Computed values

With r2SCAN+rVV10, we obtain for PrCd(110) on an Y2O3(110) substrate (remark: this method failed a lab check: work of separation) a work of separation (WoS) of 1.93 J/m2.
With DFT-HSE06, we obtain for Pt substituting for Au at the Au(001)/β-Ga2O3(100) interface (impurity sheet density 2.83×10¹⁴ cm⁻²) (remark: an idealized interface; the same calculation in r2SCAN failed its lab check on Si and Ge) a dopant energy on the Au lattice site in the second Au atomic layer from the interface, relative to the primary interface site of 0.00 eV and a relative energy when substituting for Au in the bulk-like region of Au (main interface site = 0) of -0.07 eV.
With r2SCAN+rVV10, we obtain for Pt2Si(100) on a TaRuSb(100) substrate a shortest nearest-neighbor distance across the interface of 2.49 Å and an interface dipole barrier of 1.59 eV.
Calculations on Cu2ZnGeS4(110) on a LiO(11-20) substrate with r2SCAN+rVV10 yield a work of separation (WoS) of 0.56 J/m2, a shortest nearest-neighbor distance across the interface of 1.91 Å and an interface dipole barrier of 0.85 eV.
With r2SCAN+rVV10, we obtain for LaZn5(10-10) on a Mo2N(100) substrate a work of separation (WoS) of 2.87 J/m2, a shortest nearest-neighbor distance across the interface of 2.07 Å and a work function of LaZn5 minus that of Mo2N of -0.08 eV.
Calculations on BaCu2S2(001) on a BaZnOS(010) substrate with r2SCAN+rVV10 yield a work of separation (WoS) of 0.68 J/m2, a shortest nearest-neighbor distance across the interface of 2.28 Å and an interface dipole barrier of 0.68 eV.
Calculations on Mo(110)/BaO(001) with r2SCAN+rVV10 (remark: this method failed a lab check: a work of adhesion's change between two substrates) yield an interfacial cleavage energy of 1.23 J/m2, an adhesion work (no more than twice the surface energy of the metal) of 1.23 J/m2 and an equilibrium contact angle of 130 deg.
Calculations on a-Nb0.8Si0.2O2.06N0.23/GaN with dielectric-dependent PBE0 (remark: a learned potential made the glass) yield a computed band-gap energy of the gate insulator of 4.842 eV.